We ran r2SCAN on HSE06 geometries on the (H(i)–V(Ga)) defect complex in wurtzite gallium mononitride (space group #186) (charge -1, spin 1/2, about C1 symmetry, nucleus: Ga with 4 N at 1.92 to 1.95 Å, 1.94 Å from the atom with the most spin) (remark: the sign means little, as η is near 1) and found that its quadrupole coupling eQVzz/h of ⁶⁹Ga is 9.83 MHz. When the (V(Ga)–F(O)) defect complex in monoclinic gallia (charge 0, spin 1, on the Ga site with 4 O at a mean 1.84 Å and the O site with 3 Ga at a mean 1.91 Å, about C1 symmetry, nucleus: Ga with 4 O at 1.83 to 1.87 Å, 3.53 Å from the atom with the most spin) is calculated with r2SCAN on HSE06 geometries, the quadrupole coupling eQVzz/h of ⁶⁹Ga is -21.1 MHz and the net spin on the atom (in its Voronoi cell) is -0.005 electrons. When Li on Zn's site next to a vacancy of O in InGaZnO4 (space group P2/m) (Ga and Zn ordered in rows, charge 0, spin 1/2, on the O site with 3 In and 1 Zn at a mean 2.12 Å, about Cs symmetry, nucleus: Ga with 5 O at 1.86 to 2.14 Å, 3.61 Å from the atom with the most spin, mean of 2 alike) is calculated with r2SCAN on HSE06 geometries (remark: this charge is never the stable one), the quadrupole coupling eQVzz/h of ⁶⁹Ga is 13.8 MHz and the net spin on the atom (in its Voronoi cell) is 0.006 electrons.